First-principles data

The (100) face of CdMgS₂ (Pna2₁) (film 10.6 angstroms in thickness) was studied in HSEsol, where its calculated direct band gap equals 3.210 eV.

The (001) surface of RhBi2 (P21/c) (9.3 Å film) was studied in DFT-PBEsol, where its average DOS within approximately ±0.2 eV of the Fermi level equals 0.611 states/eV per atom.

Ba2CuAg3O4 (C2/m) was studied in r2SCAN+rVV10 (remark: doubtful: it includes the strain energy of another functional's geometry), where its formation enthalpy equals -1.40 eV per atom.

ScHfN2 (P4/mmm) was studied in DFT-HSE06, where its average DOS within approximately ±0.2 eV of the Fermi level equals 0.178 states/eV per atom and its average electron speed at the Fermi level equals 10.76 10⁵ m/s.

Within EAM (force field), Co3PtAl4 (Im-3m) is found to have a frequency of the highest optical mode at Γ in the computed cell of 341.0 cm⁻¹ and a formation energy referenced to the Pm3̄m phases of CoAl and PtAl of 5.912 meV/atom.

Within DFT-HSE06, the (101) face of RbCaCl₃ (rubidium calcium trichloride) (P4/mbm) (film 8.7 angstroms in thickness) is found to have a CBM depth below vacuum of 1.95 eV.

Within rVV10, SnPt2STe3Se2 (Cm) (remark: doubtful: it relaxed to a cell whose proportions differ from the given one's by over 8%) is found to have an average DOS within approximately ±0.4 eV of the Fermi level of 0.352 states/eV per atom and a formation energy referenced to the Cm phases of SnPt₂SSe₅ and SnPt₂STe₅ of 21.26 meV/atom.

Within DFT-PBEsol, KCsTeSe (P3m1) is found to have an electron band mass of 0.29 m_e.

The (100) face of HoVO₄ (holmium vanadate) (I4₁/amd) (film 3.6 angstroms in thickness) was studied in DFT-HSE06, where its CBM depth below vacuum equals 3.21 eV.

Ga₄Nb₂Ti (I4/mmm) was studied in DFT-r2SCAN, where its average DOS within approximately ±0.4 eV of the Fermi level equals 0.381 states/eV per atom.

Within vdW-DF-C09, BiMgS₂Br (C2/m) is found to have a calculated energy band gap of 2.16 eV.

Within DFT-HSE06, the (100) surface of Cs3Ag2Cl3Br2 (I4/mmm) (7.7 Å film) is found to have a CBM depth below vacuum of 2.30 eV.

Within r2SCAN+rVV10, Zn₂Ca₂S₃O (Pmm2) (remark: doubtful: it includes the strain energy of another functional's geometry) is found to have a formation energy referenced to the Pmmn phases of CaZnO₂ and CaZnS₂ of 113.0 meV/atom.

Within DFT-PBEsol, neutral Y on the In site in In₃CoY₈ (P6₃mc) (24-atom cell, chemical potentials of the pure elements) is found to have a defect formation enthalpy ΔHf of 2.66 eV.

AuFeLa₃ (C2/m) was studied in DFT-HSE06, where its average DOS within approximately ±0.2 eV of the Fermi level equals 0.715 states/eV per atom, its degree of spin polarisation around EF equals -7.11 % and its maximum site-projected spin moment equals 2.821 μB.

Within DFT-PBEsol, As substituting for Cu (site 1 of 2) in Cu3SbSe4 (I-42m) (1 in 12) is found to have a ΔE_sub of 1.46 eV.

Within PET-OMat-S (machine-learned potential), Ni₃Ti₃Ge₂Si (P6̄2m) is found to have a G_VRH of 77.16 GPa, a modulus of elasticity (Hill average) of 199.1 GPa, a second-order elastic constant C11 of 246.6 GPa, a second-order elastic constant C12 of 102.2 GPa, a second-order elastic constant C13 of 127.0 GPa and a second-order elastic constant C33 of 216.5 GPa.

The (001) face of Pt₂Co₅ (C2/m) (film 11.4 angstroms in thickness) was studied in DFT-HSE06 (remark: doubtful: it includes the strain energy of another functional's geometry), where its surface energy per unit area equals 1.62 J/m².

Within DFT-r2SCAN, Co substituting for Tl in Na2YTlBr6 (R3) (1 in 4) is found to have a net spin magnetisation per cell of 2 μB and a maximum site-projected spin moment of 1.937 μB.

Within HISS, the (100) face of IrFe₂ (C2/m) (film 12.5 angstroms in thickness) is found to have a magnetization M of 2.47 μB per atom.

The (110) face of CdSiP₂ (cadmium silicon diphosphide) (I4̄2d) (film 10.0 angstroms in thickness) was studied in DFT-HSE06, where its CBM depth below vacuum equals 4.16 eV.

Within DFT-HSE06, a neutral H interstitial defect in BaPbF₆ (barium hexafluoroplumbate(IV)) (R3̄m) (24-atom cell, chemical potentials of the pure elements) is found to have a defect formation enthalpy ΔHf of -0.03 eV.

The (101̄0) face of SnAgCl₃ (R3̄) (film 4.1 angstroms in thickness) was studied in MGGAC, where its CBM depth below vacuum equals 2.83 eV.

A neutral N monovacancy (next to 6 Nb) in Nb₇TaN₅ (Amm2) (supercell size: 26 atoms) was studied in DFT-r2SCAN, where its average displacement of first-nearest-neighbor atoms away from the defect site equals -0.014 Å and its maximum atomic displacement in the host lattice equals 0.059 Å.

Neutral In on the Ga site in GaInHf₄ (P4/mcc) (supercell size: 24 atoms) was studied in TASK, where its average DOS within approximately ±0.4 eV of the Fermi level equals 0.788 states/eV per atom.

Zn substituting for Al (13-fold site) in Al₄Zr₅ (P6₃/mcm) (1 out of 16) was studied in DFT (LDA), where its average DOS within approximately ±0.4 eV of the Fermi level equals 0.903 states/eV per atom.

PtRu (P4/nmm) was studied in DFT-r2SCAN, where its average DOS within approximately ±0.4 eV of the Fermi level equals 0.919 states/eV per atom.

Within DFT-PBEsol, a neutral As monovacancy (site 5 of 5) in Mo₄P₃As₅ (Cm) (36-atom cell, chemical potentials of the pure elements) is found to have a defect formation enthalpy ΔHf of 2.20 eV.

Within DFT-r2SCAN, Bi₃Mg₄K₂Rb₂Sb (I4mm) is found to have a formation enthalpy of -0.65 eV per atom.

Al₃Ga₄P₄As₃ (R3m) was studied in DFT-HSE06, where its calculated largest eigenvalue gap in the neighborhood of the Fermi level equals 1.946 eV and its calculated occupied-unoccupied gap equals 1.946 eV.

A thin film exposing the (0001) face of Co₂Se₃ (dicobalt triselenide) (thickness ~10 Å, Cr replacing the outermost Co atoms) was studied in PBEsol+DMFT, where its long-time d-shell moment in the paramagnet (maximum over sites) equals 3.017 μB and its max. instantaneous d moment equals 3.290 μB.

The (100) surface of Au5Ag4 (I4/mmm) (8.6 Å film) was studied in DFT-r2SCAN, where its surface energy per unit area equals 1.14 J/m².